Calculated properties

With HSE06, we obtain for an O vacancy near the interface of Hf0.5Zr0.5O2/SiO2 on the Si(001) substrate (0.9 Å into the amorphous Hf0.5Zr0.5O2 from interface 3, the second interface of SiO2 with Hf0.5Zr0.5O2, at a site bonded to 1 Si + 2 Zr) (remark: one site in one model; one charge is only metastable; the glass itself may hold the carrier; includes a wider rearrangement of the stack; not converged with the cell's size; a lower structure may be missing; this method missed its lab check; includes rebonding) a ΔQ = (Σ m_i ΔR_i²)^½ between charge states +2 and +1 of 19.5 amu^½ Å.